DFT results

At the r²SCAN level, Ti solute atom at the Σ3 (112) symmetric tilt grain boundary about [1-10] in fcc Rh (segregation site: most compressed Rh, boundary area per solute atom = 0.71 nm²) (remark: this method missed its lab check) shows a solute segregation energy, referenced to a substitutional site in bulk Rh (negative values favour segregation) of 0.11 eV.